Calculated properties

Crystal & Space group & Method & Magnetic moment [μB per atom] \\
\hline
orthorhombic strontium plumbate & #62 & DFT-HSE06 & 0.00 \\
cubic potassium bismuthate (KBiO$_3$) & #227 & DFT-r2SCAN & 0.00 \\
Pd4Be3Si & Im-3m & DFT-r2SCAN & 0.00 \\
orthorhombic NbZr$_2$Ge$_2$ & #65 & DFT-r2SCAN & 0.00 \\
triclinic Sn$_{16}$Ca$_{15}$TeO$_{48}$ & #1 & B3LYP & 0.00 \\
orthorhombic Zr$_6$Sc$_6$Sr$_2$BaSb$_6$S$_3$ & #71 & DFT-PBEsol & 0.00 \\
Sr7PdSc16Se32 & P-1 & HSEsol & 0.00 \\
rhombohedral Ca$_6$KCsSi$_2$As$_2$ & #160 & DFT-r2SCAN & 0.00 \\